Compound & Space group & Functional & Remark & Result \\
\hline
PdPtS2 & Pmna & DFT (r2SCAN) & may be too low, without LO-TO splitting & maximum phonon frequency 447 cm^-1 \\
NbP$_{4}$O$_{12}$ & C2/c & DFT (r2SCAN) & - & maximum phonon frequency 1377 cm^-1; highest Γ-point LO phonon wavenumber 1371 cm^-1; centroid of the phonon DOS 536 cm^-1; Debye temp. (from avg. phonon frequency) 1029 K; largest phonon band gap 120 cm^-1; ZPVE 99.8 meV/atom \\
CaCrO$_{5}$As & C2/c & r2SCAN+U & - & maximum phonon frequency 883 cm^-1; centroid of the phonon DOS 397 cm^-1; Debye temp. (from avg. phonon frequency) 762 K; largest phonon band gap 50 cm^-1; ZPVE 73.8 meV/atom; gravimetric heat capacity at constant volume (298 K) 0.590 J/g·K \\
NiZnO$_{2}$ & R$\bar{3}$m & r2SCAN+U & - & maximum phonon frequency 555 cm^-1; highest Γ-point LO phonon wavenumber 547 cm^-1; centroid of the phonon DOS 296 cm^-1; Debye temp. (from avg. phonon frequency) 568 K; largest phonon band gap 0 cm^-1; ZPVE 55.0 meV/atom \\
Fe$_{2}$Cs$_{3}$Br$_{9}$ & P6$_{3}$/mmc & r2SCAN+U+rVV10 & - & maximum phonon frequency 254 cm^-1; highest Γ-point LO phonon wavenumber 253 cm^-1; centroid of the phonon DOS 100 cm^-1; Debye temp. (from avg. phonon frequency) 192 K; largest phonon band gap 36 cm^-1; ZPVE 18.6 meV/atom \\
CdCu$_{2}$GeSe$_{3}$S & Cm & DFT (r2SCAN) & - & maximum phonon frequency 349 cm^-1; highest Γ-point LO phonon wavenumber 349 cm^-1; centroid of the phonon DOS 156 cm^-1; Debye temp. (from avg. phonon frequency) 300 K; largest phonon band gap 46 cm^-1; ZPVE 29.1 meV/atom \\
Au$_{2}$MgF$_{8}$ & P2$_{1}$/c & DFT (r2SCAN) & - & maximum phonon frequency 660 cm^-1; highest Γ-point LO phonon wavenumber 660 cm^-1; centroid of the phonon DOS 290 cm^-1; Debye temp. (from avg. phonon frequency) 555 K; largest phonon band gap 114 cm^-1; ZPVE 53.8 meV/atom \\
orthorhombic CrAg$_{2}$O$_{4}$ & - & DFT (r2SCAN) & - & maximum phonon frequency 911 cm^-1; highest Γ-point LO phonon wavenumber 911 cm^-1; centroid of the phonon DOS 312 cm^-1; Debye temp. (from avg. phonon frequency) 599 K; largest phonon band gap 387 cm^-1; ZPVE 58.1 meV/atom \\